Simulation summary

Compound; Case; Method; Remark; Result
Si(111), with one H on each top Si atom; etch step (*Si)SiCl3 + HF(g) → *SiH + SiCl3F(g) (HF breaking the last Si-Si back bond), 1.15 nm² cell; r2SCAN+rVV10; -; "difference in zero-point energy between the transition state and the adsorbed state (TS minus adsorbed) -0.13 eV; ZPVE correction to the saddle-point energy relative to isolated reactants -0.09 eV; zero-point vibrational energy correction to the adsorption energy before reaction 0.05 eV; zero-point contribution to the reaction energy with reactants and products both at infinite separation 0.01 eV"
the reaction cyclo[CH(SiI)CHCHCHCH]* → cyclo[CH(Si)CHCHCHCH]* + I* on Si-terminated tetragonal MoSi2(112); -; rev-vdW-DF2; not checked against measurements; ΔrE for separately adsorbed species -0.06 eV
gas-phase dissociation Ge(OH)(dmap)⁺ → Ge(OH) + dmap⁺ (rearranged); dmap: 1-dimethylamino-2-propoxo; ωB97M-V//ωB97X-D3(BJ); not checked against measurements; reaction energy for dissociation at 0 K 1.60 eV
gaseous SbOCl2; name: dichlorooxoantimony; ωB97X-D3(BJ); -; "Sb–O distance 1.940 Å; Sb–Cl interatomic distance (central atom to ligand) 2.317 Å; chlorine–antimony–chlorine angle 96 °; Cl–Sb–O angle 98 °"